Calculated properties

Compound	System	Functional	Remark	Nitrogen–carbon bond length [angstrom]	Nitrogen–hafnium bond distance to the surface [angstrom]	z coordinate relative to the highest non-hydrogen atom of the slab without adsorbate [angstrom]
clean m-HfO2(001)	N atom (in C2H6N; bonded to 2 C, and to Hf of the surface) of reacted SiH(NMe2)3 (split into C4H13N2Si (on Hf and O) and C2H6N (on Hf)), at a coverage of 0.95/nm²	r2SCAN+rVV10	the surface is metastable, as it has a lower form; other products may be lower	1.45	2.03	0.9